Within the study of adsorption in BEEF-vdW (on RPBE's structures), the (10-14) surface of HfTaC2 (R-3m) (slab: large) is found to have a spread of the adsorption energy of H over BEEF-vdW's ensemble of 0.11 eV.